Compound  Space group  System  Theory  Remark  Substitutional energy [eV]
Cr  Im-3m  substitutional lutetium, on 1 of 32 sublattice sites  DFT (LDA)  -  2.41
Si4CGe3  Pmm2  tin dopant on a carbon site, on 1 of 4 sublattice sites  r2SCAN+D3(BJ)  doubtful: it includes the strain energy of another functional's geometry  -0.46
MgTi2O4  I41/amd  Mn substituting for Ti, 1 in 8  DFT (r2SCAN)  -  1.74
Cs2TlSb  Imm2  silicon dopant on an antimony site, on 1 of 9 sublattice sites  DFT (PBEsol)  -  1.74
Hg3ZnSe4  I-42m  Al substituting for Hg (site 2 of 2), 1 in 12  PET-OMat-S (machine-learned potential)  -  -1.37
CdZnSeTe  Pm  phosphorus dopant on a tellurium site (next to 1 Cd and 3 Zn), on 1 of 8 sublattice sites  PET-OMat-S+D3(BJ) (machine-learned potential)  -  0.83
Mg3Y3Ir2Zn  P31m  Zr substituting for Y, 1 in 9  DFT (LDA)  doubtful: it includes the strain energy of another functional's geometry  0.39
Rh2Pt  P-3m1  Ir substituting for Pt, 1 in 9  DFT (r2SCAN)  -  0.11
SnSi6C4Ge3  P1  aluminum dopant on a silicon site (site 1 of 6), on 1 of 18 sublattice sites  DFT (PBEsol)  -  -1.56
Na2InRhO4  P2/m  magnesium dopant on a sodium site (site 1 of 2), on 1 of 8 sublattice sites  DFT (r2SCAN)  -  -0.41
MoAl4  P1  Cd substituting for Al (site 2 of 7), 1 in 24  DFT (PBEsol)  doubtful: it relaxed to a cell whose proportions differ from the given one's by over 8%  1.41
Ca2Au4AgAl3  C222  indium dopant on an aluminum site (5-fold site), on 1 of 9 sublattice sites  DFT (PBEsol)  -  0.57